| crystal | symmetry | functional | remark | mixing enthalpy with respect to P4/nmm ScNbGe and P4/nmm ScNbSn [meV per atom] |
|---|---|---|---|---|
| Sc2Nb2SnGe | Imma | HISS+SOC | doubtful: the cell and its end members may not have kept one structure | 25.97 |